Simulation summary

| Crystal | Space group | Case | Functional | Long-wavelength refractive index (IPA) | Long-wavelength birefringence in the independent-particle approximation |
|---|---|---|---|---|---|
| YAlSe3 | P21/c | gap: HSE06, wavelength: 589, thickness: 500 | r2SCAN with independent particles and HSE06's gap, at long wavelengths | 2.39 | 0.010 |